Simulation summary

Within r2SCAN ΔSCF on r2SCAN+rVV10 geometries, an O atom (in C3H9O4Si; bonded to O and Si) of the adsorbed product of the step O-SiHMe(OEt)* + O3 → O-SiH(OEt)(OOOMe)* (earlier: SiHMe(OEt)2 binds at O-H and loses OEt as EtOH) on α-cristobalite SiO2(101) with 4.9 single silanols per nm² (coverage 0.61 per nm²) (remark: not checked against measurements; the product may have lower forms) is found to have an initial-state part of the O 1s XPS chemical shift relative to oxygen bonded to one neighboring oxygen in O3 vapor of -1.61 eV.
An O atom (bonded to 2 Si at 1.65 Å with an angle of 143°; 1.7 Å from the defect's centre; at the interface) at a Si dangling bond (backed by two Si and one O) (charge 0; spin moment 1 μB; 0.6 Å into the Si from the interface) in a stack of HfSiO4 on (001) silicon was studied in PBEsol ΔSCF on HSE06 geometries (remark: atoms' shifts narrowly missed their lab check; one small model of the interface), where its initial-state O 1s binding energy shift relative to the same atom in the defect-free structure equals 0.08 eV and its final-state relaxation contribution to the O 1s BE shift vs. the same atom with no defect equals -0.17 eV.